DFT results

- LuCuCoAs2 in F222: SOGGA electronic density of states near the Fermi level (within about 0.4 eV) 0.518 states/eV per atom
- Au₄BaAs₂ (100) surface in C2/m, #12, 8.0 Å film: HISS electronic density of states near the Fermi level (within about 0.2 eV) 0.141 states/eV per atom
- LuNaSe₂ (112̄0) surface in R3̄m, #166, 10.0 Å film: r2SCAN meta-GGA E_surf 0.83 J m⁻²
- Zn₂Mg₂SeTe₃ in P1, #1, substitutional In impurity at the Mg site (InMg) (next to 1 Se and 3 Te), 1 in 12: HSE06 hybrid DFT calculated largest eigenvalue gap in the neighborhood of the Fermi level 1.518 eV, calculated ε(lowest unoccupied) − ε(highest occupied) 0.000 eV
- AlInSr₃Si₂ in Imm2, #44: PET-MAD-S 1.6 (machine-learned potential) min. optical phonon freq. at Γ (imag. as negative) 72.71 cm-1
- GaIn₃NAs₃ in P1, #1, substitutional Si impurity at the Ga site (SiGa), 1 in 4: HSE06 hybrid DFT electronic density of states near the Fermi level (within about 0.4 eV) 0.081 states/eV per atom
- Al₄CoRh₅ in P4/mmm, #123: DFT (PBEsol) compression modulus 217 GPa
- ordered In₀.₂Ga₀.₈Sb in I4̄, #82, substitutional Hg impurity at the Ga site (HgGa), 1 in 12: DFT-LDA (remark: doubtful: it includes the strain energy of another functional's geometry) substitution energy 0.81 eV
- Ge₂HfTiO₆ (112̄0) surface in R3m, #160, 11.2 Å film: TM ionization potential 4.38 eV
- Al₄CuNiCo₂ in Pmm2, #25, substitutional Ir impurity at the Co site (IrCo) (site 1 of 2), 1 in 8: DFT (PBEsol) substitution energy -0.64 eV
- ZnBeGe₂As₄ in I4̄2m, #121, substitutional Se impurity at the As site (SeAs), 1 in 16: DFT (PBEsol) (remark: doubtful) substitution energy -0.20 eV
- Ni₄CaGe₆ (100) surface in I4̄2m, #121, 9.4 Å film: r2SCAN meta-GGA E_surf 1.15 J m⁻²
- Sn₂AlZr₅ in C2/c, #15, neutral antisite Zr on the Al sublattice (ZrAl), 32-atom cell: r2SCAN meta-GGA electronic density of states near the Fermi level (within about 0.4 eV) 0.942 states/eV per atom
- Ga₂MgGeN₄ in I4̄2m, #121: DFT (PBEsol) min. optical phonon freq. at Γ (imag. as negative) 200.9 cm-1
- Ac₂CsF₇ (100) surface in Cmmm, #65, 11.6 Å film: r2SCAN meta-GGA E_surf 0.39 J m⁻²
- Hf2PdNiSi4 in Pm, Sb substituting for Si (site 4 of 4), 1 in 16: HSE06 hybrid DFT electronic density of states near the Fermi level (within about 0.4 eV) 0.363 states/eV per atom